DFT results

According to optB88-vdW, S3Se5Sn3Ti (space group P3m1) (+1.6% uniaxial strain along [1-100]) has an energy relative to the unstrained cell of 1.393 meV/atom and a uniaxial stress, positive in tension of 1.354 GPa.

At the HSE06 hybrid DFT level, AgGaSc (space group P-6m2) (+1.5% uniaxial strain along [1-100]) shows a lowest optical phonon at the zone centre (negative if imaginary) of 93.52 cm⁻¹.